Formula, Space group, Case, Functional, Result
Ba2SrO3, Cmcm, -, r2SCAN, maximum zone-centre vibrational frequency of the computational cell 449.5 1/cm; ΔE_mix vs. P63/mmc BaO and P63/mmc SrO 16.86 meV per atom
Rb3AgF4, Immm, -, PBEsol, maximum zone-centre vibrational frequency of the computational cell 327.1 1/cm
orthorhombic LiCoO2 (LCO), #59, -, r2SCAN, maximum zone-centre vibrational frequency of the computational cell 654.4 1/cm
alpha-tungsten(VI) oxide, #130, (001)-plane biaxial strain: +1%, r2SCAN, maximum zone-centre vibrational frequency of the computational cell 1076 1/cm; strain energy per atom 1.416 meV per atom; mean in-plane stress (negative in compression) 1.610 GPa
LaYNb2O8, I-4, -, SevenNet-0 (machine-learned potential), maximum zone-centre vibrational frequency of the computational cell 768.8 1/cm
orthorhombic AlGa3P2AsSb, #25, -, PBEsol+D3(BJ)-ATM+SOC, maximum zone-centre vibrational frequency of the computational cell 411.6 1/cm; ΔE_mix vs. Pmm2 Ga4P2AsSb and Pmm2 Al4P2AsSb -5.971 meV per atom
orthorhombic Hg2Cl3I, #25, -, PET-OMAD-S+D3(BJ) (machine-learned potential), maximum zone-centre vibrational frequency of the computational cell 277.7 1/cm
trigonal BaBeAsH, #156, -, r2SCAN, maximum zone-centre vibrational frequency of the computational cell 1523 1/cm